Simulation summary

bare InP(110), etch step *PH2 + *PH → *P + PH3(g) (PH3 forming from PH2 and a neighbouring PH; once the site has reacted with 3 HCl), 1.47 nm² cell by ωB97M-V//r²SCAN+rVV10 (remark: not checked against measurements; a better way to the gas may need less; the reference surface relaxed to a lower form) → desorption energy of the gaseous product 1.20 eV
ordered Hf0.5Zr0.5O2 (space group Pc, #7), C-Sc pair (C_O–Sc_Hf), polar orthorhombic phase, Hf and Zr in alternate (001) planes, charge +2, at a 3-fold site of O, C1 symmetry, local vibrational mode: the highest of 2, mainly a stretch of O-C by r2SCAN (remark: its lab check passed, but had no case like this) → harmonic wavenumber 1133 cm-1, harmonic wavenumber (¹³C in place of ¹²C at the defect's C) 1105 cm-1, harmonic wavenumber (¹⁸O in place of ¹⁶O at an O 1.36 Å from the defect's C) 1113 cm-1
TiO2 (space group I41/amd, #141), anatase structure, uniaxial tension along [110], all other stress components relaxed by r2SCAN (remark: this method missed its lab check; in r2SCAN an instability sets in before the peak) → ideal tensile strength (first peak of the true stress) 47.5 GPa, ratio of the ideal strength to the Young's modulus 0.262
tetragonal SrTiO3, Re-on-Ti substitution (Re_Ti), spin-polarized, total moment 1 μB at charge state +2 and 2 μB at charge state +1 by r2SCAN (remark: the carrier changes its orbital on the way; depends on the cell's size; may include a distortion of the host itself; such barriers missed their lab check, and real ones can be far lower) → Marcus capture barrier (electron capture at charge +2) 0.01 eV, Marcus capture barrier (hole capture at charge +1) 0.39 eV
MoO2Cl2* → MoOCl2* + O* on Mo(321) precovered with 7.2 Cl/nm², periodic surface cell of 1.11 square nanometres by harmonic transition-state theory on RPBE//rev-vdW-DF2 (remark: the layer rearranges into a higher form than its reference, and a lower one may exist; may be too fast, as any rise to the separated fragments isn't counted) → log10 of the forward rate constant in s⁻¹ (200 °C) 7.8, log10 of the forward rate constant in s⁻¹ (300 °C) 8.7, log10 of the forward rate constant in s⁻¹ (400 °C) 9.3, log10 of the reaction probability per collision from the gas (300 °C, if the layer doesn't block it) -7.5
SiH3SiH2SiH2 adsorbed on Si-terminated CoSi2(111) precovered with 4.0 (Cp) per nm², 1.49 nm² cell by rev-vdW-DF2 (remark: the layer has a lower arrangement that the search missed) → shortest bond from adsorbate Si to surface Co 2.29 Å, shortest bond from adsorbate Si to surface Si 2.67 Å, longest Si-H bond length within the adsorbate 1.55 Å, longest Si-Si bond length within the adsorbate 2.38 Å
Si(100)-(2×1) slab with one NH2 at the same end of every dimer in a row and one H at the opposite end, F atom (bonded to Cl; accepting an H bond from N; one of 3 alike) of intact adsorbed ClF3, adsorbed at a surface density of 0.85 × 10¹⁴ per cm² by PBEsol ΔSCF on r²SCAN+rVV10 geometries (remark: at best metastable, as a reacted form is lower; less sure, as electrons probably drifted into a level that the hole pulls down) → core-level F 1s binding energy (from the vacuum level of the adsorbate-free surface, calibrated to one measured line) 688.24 eV
amorphous InGaZnO4 with an amorphous SiO2 overlayer (model #2), Si atom (bonded to 3 O at 1.59 to 1.64 Å and 1 F at 1.62 Å; bonded to the added F; 0.5 Å into the amorphous SiO2 from the interface) at an O vacancy with added H and F (charge +2; 0.9 Å into the amorphous InGaZnO4 from the interface) in a stack by HSE06 ΔSCF (remark: atoms' shifts narrowly missed their lab check; one small model of the interface; the frozen core made Si's shifts 12% too large in test molecules) → core-level Si 2p binding-energy shift (relative to the same atom without the defect) 1.72 eV
hydroxylated α-Al2O3(0001) surface with 15.3 bridging OH groups per nm², band of the O-H stretch of weakly hydrogen-bonded OH bonded to two Al (one mode per cell) at the reacting site after the step O-H* + MoOCl4 → O-MoOCl3* + HCl, slab model with a cell area of 1.4 nm² by r²SCAN+rVV10 (remark: the product may have lower forms) → mean length of the stretching bonds 0.966 Å, Cartesian force constant between the bond's two atoms (along the bond) 46.9 eV/Å², hydrogen-bond length from H to Cl 2.36 Å
amorphous In-Zn oxide (In:Zn = 1:2), O atom (neighbours Zn at 1.94 Å (which has 4 O), Zn at 2.06 Å (4 O), Zn at 2.07 Å (4 O), In at 2.19 Å (5 O); 1.76 Å from the defect) at an O vacancy holding one H (charge +1; as H on metal; the missing O was bonded to 2 In and 2 Zn; nearest metals Zn at 1.9 Å, In at 2.0 Å, Zn at 2.3 Å, In at 2.4 Å and Zn at 3.3 Å) by r2SCAN (remark: such values missed their lab check; a learned potential made the glass; the sign means little, as η is near 1) → quadrupole coupling C_Q of ¹⁷O 2.35 MHz, field-gradient asymmetry η 0.91
reaction SiH3N(CH3)2* → SiH2N(CH3)2* + H* on Si-terminated MnP-type RhSi(011) (axes b < a < c) precovered with 3.8 PF3 per nm², periodic surface cell of 1.58 square nanometres by harmonic transition-state theory on optB88-vdW//rev-vdW-DF2 (remark: the same calculation in rev-vdW-DF2 missed its lab check on clean surfaces' barriers; the layer rearranges into a higher form than its reference, and a lower one may exist; may be too fast, as any rise to the separated fragments isn't counted) → log10 of the reaction probability per collision from the gas (300 °C, if the layer doesn't block it) 0.0
NiSi2 (space group Fm-3m, #225), paired Ni and Si vacancies by r²SCAN + transition-state theory with r²SCAN vibrations (remark: this method missed its lab check on diffusion in compounds; an unusually large prefactor, for which the harmonic approximation is untested) → log10 of the defect's own diffusion coefficient in cm²/s at 300 °C -16.2
the reaction CHCHCHCHCHCCHCH* → CHCHCHCHCCHCH* + CH* on Al/Cu-terminated η2-CuAl(001) (axes b < c < a) by harmonic transition-state theory on optB88-vdW//rev-vdW-DF2 (remark: the same calculation in rev-vdW-DF2 missed its lab check on barriers) → log10 of the forward rate constant in s⁻¹ (200 °C) -4.5, log10 of the forward rate constant in s⁻¹ (300 °C) -1.5, log10 of the forward rate constant in s⁻¹ (400 °C) 0.6, log10 of the backward rate constant in s⁻¹ (300 °C, per site at unit coverages) 1.7
Cu2Al3 (space group P-3m1, #164), C at a vacancy of Cu near Cu on Al's site, substituting one 2d Al atom by r2SCAN (remark: may depend on the cell's size) → distance from the C defect atom to the nearest Cu site of the perfect lattice 0.97 Å
the reaction NiCp2* → Ni(cyclo[CCHCHCHCH])(Cp)* + H* on Ni/Si-terminated NiSi(111) precovered with 2.6 N(CH3)2 per nm², 1.54 nm² cell by optB88-vdW//rev-vdW-DF2 (remark: the same calculation in rev-vdW-DF2 missed its lab check on clean surfaces' barriers) → activation barrier from the adsorbed reactant 0.70 eV, energy of the transition state less that on the clean surface, both relative to the gas 0.36 eV
amorphous SiO2 bearing 2.1 trimethylsiloxy (OSiMe3) groups and 2.1 OH per nm², C atom (in C3H6O; bonded to 3 H and C; one of 2 alike) of reacted acetone (turned into C4H9O (with CH3 from the slab, on Si)), adsorbed at a surface density of 0.69 × 10¹⁴ per cm² by r²SCAN+rVV10 (remark: one small patch, and a learned potential made the glass; the surface is metastable, as it has a lower form; other products may be lower) → bond length C-H 1.09 Å, bond length C-C 1.53 Å, height above the adsorbate-free surface's top heavy atom -0.2 Å
F⁻ attack on the Si-Si bond of SiH3-SiH3 in aqueous solution (silicon cluster model), 4 added explicit waters, c(etchant) = 1 mol/L, along the associative path by ωB97M-V/SMD//B3LYP-D4 (remark: this method missed its lab check; no saddle was found, so a constrained structure stands in for it) → Gibbs energy of the second transition state relative to the separated reactants (Si-Si breaks, 25 °C) 78.3 kJ/mol, Gibbs energy of the third transition state relative to the separated reactants (Si-O forms, 25 °C) 82.0 kJ/mol
TiC (space group Fm-3m, #225), S in an interstitial position (S_i), preferred site, S from H2S with H2 evolution by r²SCAN+rVV10 on rescaled r²SCAN geometries (remark: not checked against measurements; the lowest interstitial has a host atom off its site, which may take a high barrier to reach; in the undisturbed crystal it would dissolve less, bind to vacancies much more strongly and perhaps move faster) → solution energy (without zero-point energy) 3.15 eV, solution energy (with zero-point energy from r2SCAN) 3.10 eV
amorphous indium gallium zinc oxide with an atomic ratio of In:Ga:Zn = 1:1:4, Zn atom (bonded to 4 O; 3.67 Å from the defect) at an O vacancy (charge 0; the missing O was bonded to 1 In and 3 Zn; nearest metals Zn at 1.5 Å, Zn at 1.6 Å, Zn at 1.6 Å, In at 2.4 Å and Zn at 3.6 Å) by LAK on r²SCAN geometries (remark: such values missed their lab check; a learned potential made the glass) → quadrupole coupling C_Q of ⁶⁷Zn 15.1 MHz
hydroxylated monoclinic ZrO2(-111) surface (4.5 bridging OH/nm²), C atom (in CH3AlCl; bonded to 3 H and Al) of the adsorbed product of the step O-H* + AlMe2Cl → O-AlMeCl* + CH4, adsorbed at a surface density of 0.75 × 10¹⁴ per cm² by HSE06 ΔSCF on r²SCAN+rVV10 geometries (remark: its lab check passed, but had no case like this; the product may have lower forms) → core-level C 1s binding energy (from the vacuum level of the adsorbate-free surface, calibrated to one measured line) 288.24 eV
amorphous indium gallium zinc oxide with an atomic ratio of In:Ga:Zn = 3:1:1, O atom (bonded to 1 In, 1 Ga and 1 Zn; 3.79 Å from the defect) at an O vacancy with one H 2.8 Å away (charge -1; as H on metal; the missing O was bonded to 3 In; the metals nearest to the vacant site are In at 1.6 Å, In at 1.8 Å, In at 2.3 Å, In at 3.2 Å and Ga at 3.6 Å) by HSE06 on r²SCAN geometries (remark: such values missed their lab check; a learned potential made the glass; it may ionize in a larger cell; metals trap two of the electrons, and in HSE06 such forms are almost never as stable as charge +1) → quadrupole coupling C_Q of ¹⁷O 4.37 MHz
amorphous indium gallium oxide with an atomic In:Ga ratio of 1:5, Ga atom (bonded to 4 O; 3.41 Å from the defect) at an O vacancy holding one H (charge +1; as H on metal; the missing O was bonded to 3 Ga; nearest metals Ga at 1.7 Å, Ga at 2.1 Å, Ga at 2.2 Å, Ga at 3.4 Å and Ga at 3.6 Å) by LAK on r²SCAN geometries (remark: such values missed their lab check; a learned potential made the glass; the structure isn't a minimum in HSE06) → quadrupole coupling C_Q of ⁷¹Ga 21.2 MHz
pristine RuAl(110), ordered monolayer of the carboxylic acid C11H5F17O2 (R-COOH → RCOO* + ½ H2, R = 1H,1H,2H,2H-perfluorodecyl), areal density 2.28 nm⁻², 2-molecule supercell by rev-vdW-DF2 (remark: this kind of calculation missed its lab check; r2SCAN+rVV10's magnetism here may be an artefact; such tilts were far too large) → mean tilt of the tails from the surface normal 56.5 degrees
protonolysis reaction Pt(CH3O)2F4(g) + CH3OH(g) → Pt(CH3O)3F3(g) + HF(g) by PW6B95-D3(BJ)//ωB97X-D3(BJ) (remark: the same calculation in ωB97M-V missed its lab check on transition metals' reaction enthalpies; strong spin-orbit coupling is left out) → reaction enthalpy at 298 K -33.6 kJ/mol